| Formula | Symmetry | System | Theory | Remark | Result | experimental value |
|---|---|---|---|---|---|---|
| B3N2As | P3m1 | - | MACE-MPA-0 (machine-learned potential) | without LO-TO splitting | ω_max(Γ) 1072 1/cm | - |
| In2SiS | R-3m | - | PET-MAD-S 1.6 (machine-learned potential) | without LO-TO splitting | ω_max(Γ) 236 1/cm | - |
| Ga6As5Sb | P-4m2 | - | r²SCAN+D3(BJ)-ATM | - | calculated minimum direct band gap 0.695 eV | - |
| Co2B | I4/mcm | -0.8% biaxial strain in the (001) plane | r²SCAN | - | cell parameter a 4.881 Å; c-axis lattice parameter 4.292 Å; density ρ 8.359 g/cm^3; average nearest-neighbour interatomic distance 2.106 Å; shortest Co–X distance (X in the first shell) 2.106 Å; maximum distance from Co to its first-shell neighbors 2.711 Å | unstrained Co2B (C16 type, I4/mcm): a = 5.016, c = 4.221 Å; unstrained Co2B (I4/mcm): density = 8.048 g/cm³ (X-ray) |